* In solute at the Σ5(210)[001] STGB in fcc Rh, Rh substitutional site, 2.8 Å off the boundary plane, 1 solute/0.81 nm²: r2SCAN (remark: this method missed its lab check) segregation energy ΔE_seg from a bulk Rh substitutional site (negative if bound) -0.16 eV